When Cd on Ga's site next to a vacancy of P in zinc-blende GaP (F-43m) (charge +1, spin 1/2, about Cs symmetry, nucleus: P with 4 Ga at 2.36 to 2.37 Å, 5.8 Å from the atom with the most spin, mean of 2 alike) is calculated with hybrid DFT (HSE06) (remark: this charge is never the stable one; the isotropic part lacks core polarization), the A_iso(³¹P) is 14.4 MHz and the ³¹P dipolar HFC A_dip (A∥ = A_iso + 2A_dip) is 1.57 MHz.